First-principles data

HSE06 predicts that carbon at an interstitial site in amorphous lanthanum-oxygen (40 at.% La and 60 at.% O) (mean over sites) (remark: this method failed its lab check; a learned potential made the glass) has a transition level above valence band (+4/+3) of 3.66 eV, a transition level below conduction band (+4/+3) of 1.13 eV, a transition level above valence band (+3/+2) of 2.30 eV, a transition level below conduction band (+3/+2) of 2.49 eV, a transition level above valence band (+2/+1) of 3.75 eV and a transition level below conduction band (+2/+1) of 1.04 eV.
r2SCAN gives fluorine at an interstitial site in amorphous tantalum-oxygen (28.6 at.% Ta and 71.4 at.% O) (mean over sites) (remark: the same calculation in HSE06 failed its lab check; a learned potential made the glass) a transition level above valence band (0/-1) of 0.24 eV.